Ir(111) with 1.0 O per nm² on its terrace, etch step *IrO2 + *O → IrO3(g) (the Ir is an adatom, and takes O from the terrace), 1.02 nm² cell
functional: transition-state theory on RPBE//r2SCAN+rVV10
remark: not checked against measurements; a higher saddle may lie on the way; the products lie above the transition state
log10 k for crossing the barrier at 25 °C (k in s⁻¹): -4.7
log10 k for crossing the barrier at 250 °C (k in s⁻¹): 2.8
log10 k for crossing the barrier at 600 °C (k in s⁻¹): 6.8